First-principles data

formula, symmetry, case, theory, remark, result
HfTe₆TiZr, #8, -, rev-vdW-DF2, -, average volume per atom 28.8 Å^3/atom
In₂STe, #160, "atomically thin sheet, 2L", HSE06+D3, doubtful, IP 6.13 eV
CdHgS₂(112̄0), #160, d_slab = 4.1 Å, HSE06@PBE, -, IP 6.37 eV
D011 nickel trialuminide, -, -, GGA-PBEsol, -, mean density of states in a window of roughly ±0.4 eV centred on EF 0.291 states/eV per atom
InRh₃(100), #59, d_slab = 4.5 Å, r2SCAN meta-GGA, -, work function φ 4.71 eV
Sb₇Y, #6, pair in the far arrangement, HSE06 hybrid DFT, doubtful: it includes the strain energy of another functional's geometry, E_int of the pair (< 0 for attraction) -0.323 eV
HgZn2S3, R3, "neutral S vacancy (site 1 of 4), 24-atom cell", DD-r2SCANH+SOC, -, computed largest energy gap near the Fermi level 2.473 eV; computed energy gap between occupied and unoccupied states 2.473 eV
Br₃InTl, #146, "Cd atom occupying an In lattice site (Cd_In) (site 2 of 2), sublattice concentration 1/6", DD-r2SCANH, -, computed largest energy gap near the Fermi level 0.517 eV; computed energy gap between occupied and unoccupied states 0.000 eV
Ba₃OsP₆Rh₃Ru₂, #22, -, DFT-LDA, doubtful: it includes the strain energy of another functional's geometry, ΔHf -1.00 eV per atom
AgCdLiS₂Se₂Si, #1, -, r2SCAN meta-GGA, doubtful, harmonic average of the effective mass of holes over crystal directions 1.041 m_0
Sc3Pd2, P4/mbm, "(100) surface, 7.3 Å film", DFT-LDA, doubtful: it includes the strain energy of another functional's geometry, surface energy γ 1.64 J/m2
Ge₂SeSnTe₂(010), #8, d_slab = 6.3 Å, HSE06 hybrid DFT, -, "computed direct gap Eg,dir 0.875 eV"
AlPt₅, #65, -, HSE06 hybrid DFT, -, mean density of states in a window of roughly ±0.4 eV centred on EF 0.548 states/eV per atom
BrClCs₂F₁₂, #148, -, HSE06 hybrid DFT, -, ρ 3.376 g/cc; average nearest-neighbor distance 1.985 angstrom; unit cell dimension a 8.012 angstrom; c-axis length 16.17 angstrom; mean bond length at the Cl site for 6-fold coordination 1.773 angstrom; mean bond length at the Br site for 6-fold coordination 1.863 angstrom
C₅MoTa₂Zr₂, #12, "neutral C vacancy (V_C) (next to 3 Mo and 3 Zr), 30 atoms per supercell", HSE06 hybrid DFT, -, mean density of states in a window of roughly ±0.4 eV centred on EF 0.281 states/eV per atom
C₃Ge₂Sn₃, #6, -, GGA-PBEsol, -, average volume per atom 17.7 Å^3/atom